Calculated properties

rev-vdW-DF2 run on HgMgSe2 (Pmmn) finished: power reflection coefficient at 589 nm = 39.26 %, refractive index at 193 nm = 1.878, extinction coefficient at 193 nm = 1.593
PET-MAD-S 1.6+D3(BJ) (machine-learned potential) run on CsAu2As (Cmcm) finished: average volume per atom = 32.2 Å3/atom